## In-Zn-O in the amorphous phase (In:Zn at. ratio 2:1), In atom (neighbours O at 2.11, 2.12, 2.13 and 2.25 Å; H at 1.82 Å; nearest metal Zn at 3.19 Å; 1.82 Å from the defect) at an O vacancy holding one H (charge +1; as H on metal; the missing O was bonded to 4 In; nearest metals In at 1.9 Å, In at 2.4 Å, In at 2.4 Å, In at 2.8 Å and Zn at 3.5 Å)
LAK on r2SCAN geometries results
remark: such values missed their lab check, which had only other elements; a learned potential made the glass
indium-115 quadrupolar coupling C_Q: -117 MHz
EFG asymmetry parameter η: 0.73